* Pd$_6$AgGe (space group P4/mmm, #123): r2SCAN spectral reflectance R(λ) at 450 nm 57 %, spectral reflectance R(λ) at 550 nm 59 %, spectral reflectance R(λ) at 633 nm 62 %, spectral reflectance R(λ) at 650 nm 62 %